DFT results

- orthorhombic ThAl4Si2(130) slab (space group Cmmm): DFT-r2SCAN surface energy 1.0 J/m2